Simulation summary

DFT-r2SCAN predicts that Ti3SiN2 [P63/mmc] has a shear modulus of 138 GPa and a Young's modulus of 341 GPa.
r2SCAN+rVV10 gives tetragonal MgGa2GeN4 [I-42m] a shear modulus of 100 GPa and a Young's modulus of 254 GPa.